Compound, Space group, System, lab value, Theory, Remark, Result
trigonal CsAg3O2, P-3m1, (0001)-plane biaxial strain: +1.6%, -, PET-OMat-S (machine-learned potential), -, V/N 28.1 Å3/atom
rhombohedral ordered LiTa0.5Nb0.5O3, R3, "ε = -3% along [0001], all other strain components zero", -, DFT-PBEsol, -, E_strained − E_unstrained 8.330 meV/atom; uniaxial stress (tension positive) -8.024 GPa
tetragonal ordered Hf0.5Zr0.5O2, P-4m2, -, -, DFT-PBEsol, without LO-TO splitting, highest Γ-point phonon frequency 654 1/cm
AgGaSSe, -, "two-dimensional structure, lattice fixed to that of InGaSSe", -, DFT-PBE, doubtful, work function 5.37 eV
Pb2SeTe, P3m1, -, -, SevenNet-0 (machine-learned potential), without LO-TO splitting, highest Γ-point phonon frequency 100 1/cm
CdCuO2, R3m, +1% uniaxial strain along [0001], -, DFT-PBE, -, unit cell dimension a 3.387 angstrom; c lattice constant 17.14 angstrom; ρ 6.083 g/cm3; average distance from each atom to its closest neighbor 2.040 angstrom; longest Cu bond length in the first coordination shell 2.025 angstrom
orthorhombic ordered SrHf0.5Ti0.5O3, Amm2, +1.2% shear deformation between [001] and [100], -, DFT-PBE, doubtful, electron effective mass 2.89 m₀
trigonal ordered Cd0.5Zn0.5Te, P3m1, 6 GPa, -, r²SCAN+SOC, -, calculated E_g (direct) 1.280 eV
hexagonal ordered Mo0.5W0.5Te2, P-6m2, -, -, r²SCAN+rVV10, doubtful, hole effective mass m_h* harmonically averaged over directions 0.538 m₀
tetragonal perovskite PTO, -, -, bulk modulus = 81.56 GPa, DFT-PBE, -, B_0 64 GPa
trigonal TiPtS2Se2, P3m1, -, -, PBE+D3(BJ), -, "ρ 6.436 g/cm3; average distance from each atom to its closest neighbor 2.474 angstrom; unit cell dimension a 3.553 angstrom; c lattice constant 10.97 angstrom; ⟨d_NN⟩ (Ti site, 6-fold coordination) 2.460 angstrom"
monoclinic ScInTe2Se, P2/m, -, -, MACE-MPA-0 (machine-learned potential), -, V/N 27.6 Å3/atom
LuBiAl2O6, Fm-3m, at 9 GPa, -, MACE-MPA-0 (machine-learned potential), -, V/N 10.0 Å3/atom
HfMoTe4, -, "two-dimensional structure, biaxial in-plane strain ε = -0.8%", -, CHGNet 0.3.0 (machine-learned potential), -, E_strained − E_unstrained 0.457 meV/atom; mean in-plane 2D stress (positive = tensile) -0.247 N/m
tetragonal Sr2HfSnO6, P4/mmm, -, -, HSE06@PBE, -, calculated E_g (direct) 5.098 eV
orthorhombic Ir5Ni3Ge4, Pmm2, -, -, DFT-PBEsol, -, E_form -0.11 eV/atom
orthorhombic BaAg2ZrTe4, Cmm2, -, -, DFT-PBE, -, E_form -0.75 eV/atom
orthorhombic GeF2 (germanium difluoride), P212121, -, -, DFT-PBEsol, doubtful, hole effective mass m_h* harmonically averaged over directions 1.676 m₀
Hf3Ta2NbC6, C2/m, -, -, DFT-PBE, -, unit cell dimension a 16.72 angstrom; unit-cell parameter b 3.216 angstrom; c lattice constant 5.594 angstrom; ρ 12.43 g/cm3; average distance from each atom to its closest neighbor 2.259 angstrom; β (conventional cell) 109.4 °
Mo2S3Te, Ima2, -, -, DFT-PBE, -, V/N 20.2 Å3/atom
hexagonal KI (potassium iodide), P63/mmc, 2 GPa, "KI (rocksalt, Fm-3m) at ambient pressure: band gap = 6.3 eV (80 K, direct, Γ15(3/2)-Γ1 interband threshold, optical absorption)", HSE06@PBE, -, calculated E_g (direct) 4.949 eV
Ta2TiC3, P-3m1, -, -, DFT-PBE, -, E_form -0.77 eV/atom
GeBi2STe3, -, "two-dimensional structure, in-plane uniaxial ε = +4.5%, ⊥ shortest lattice translation", -, DFT-HSE06, "doubtful: the step to a band edge, which was taken from another method's bands, may not hold here", calculated band gap 0.27 eV
orthorhombic Y2Se2HI, Pmm2, (010)-plane biaxial strain: +1.5%, -, DFT-PBEsol, -, unit cell dimension a 3.819 angstrom; unit-cell parameter b 3.858 angstrom; c lattice constant 9.719 angstrom; ρ 5.376 g/cm3; average distance from each atom to its closest neighbor 2.548 angstrom; shortest center-to-vertex distance in the I coordination polyhedron 2.988 angstrom